Al5InGa2Sb2As6 (space group Pm), -2% uniaxial strain along [010]; DFT (PBE); orientationally averaged effective hole mass (harmonic average): 0.279 mₑ